Calculations on the (10-11) surface of Y2Se3 (R-3c) (8.8 Å film) with MACE-MPA-0 (machine-learned potential) yield a surface energy of 0.25 J/m².
With DFT (LDA), we obtain for the MoSi2-type PdTi<sub>2</sub> (101) surface (film 14.7 angstroms in thickness) (remark: doubtful: it includes the strain energy of another functional's geometry) a surface energy of 2.38 J/m².